Simulation summary

Formula & Space group & System & measured & Functional & Remark & Calculated direct band gap [eV] \\
\hline
SnGeS2 & Pmc21 & - & - & PBE0@PBE & - & 2.140 \\
HfZr2SnSe8 & C2/m & sheet, 2 layers & - & PBE+D3(BJ) & doubtful: the gap is so narrow that the bands may be crossed or inverted & 0.600 \\
InGaP2 & P3m1 & (11-20) surface, 4.0 Å film & bulk Ga0.5In0.5P (alloy, F-43m): band gap = 1.9 eV (298 K, direct, random alloy (disordered Ga/In)) & HSE06@PBE & - & 2.685 \\
rhombohedral ordered HgSe$_{0.5}$Te$_{0.5}$ & R3m & (11-20) facet, 6.9 Å slab & - & RPBE & - & 0.788 \\
rhombohedral ordered Sn$_{0.5}$Ge$_{0.5}$Se$_{0.5}$Te$_{0.5}$ & R3m & (11-20) facet, 6.3 Å slab & - & HSE06@PBE & - & 0.921 \\
cassiterite (tin dioxide) & - & (100) facet, 9.5 Å slab & bulk SnO2 (rutile, P42/mnm): band gap = 3.5 eV & HSE06@PBE & - & 3.152 \\
trigonal GaBN$_2$ & P3m1 & (11-20) facet, 7.2 Å slab & - & r2SCAN+rVV10 & - & 2.386 \\
LiScTe4 & P21/c & (001) surface, 13.9 Å film & - & DFT-PBEsol & - & 0.536 \\